{"compound": "BiRuSe", "space_group": "P21/c", "system": "Br on Se's site, in the growth that favours it most", "method": "r²SCAN with HSE06 band edges", "remark": "further charges may be stable", "formation energy with Fermi level in mid gap [eV]": 1.34}